Formula  Space group  Method  Formation enthalpy [eV atom⁻¹]  measured
AgNiF₃  P3̄1m  r2SCAN+U  -1.74  -
thallium carbonate (Tl₂CO₃)  Cmc2₁  DFT-r2SCAN  -1.18  Tl2CO3 (C2/m): formation enthalpy = -699.6 kJ/mol (298.15 K)